First-principles data

With r²SCAN+rVV10 fit to orders, Monte Carlo, we obtain for CoCO2Br2 [I-42d] (transition: Néel) a Néel point from a spin-model fit to magnetic orders of 134 K. Calculations on K<sub>2</sub>CrOF<sub>5</sub> [Cmcm] with r²SCAN+U fit to orders, Monte Carlo yield a Néel point from a spin-model fit to magnetic orders of 1 K.